Calculated properties

zinc-blende GaP [F-43m] by PBE -> lattice parameter a 5.506 angstrom; vs measured: a = 5.45 Å (cubic, 298 K)
barium manganese trioxide [P6_3mc] by RPBE -> lattice parameter a 5.851 angstrom, cell parameter along the c axis 4.913 angstrom; vs measured: a = 5.672 Å (α, BaNiO3 type, X-ray diffraction)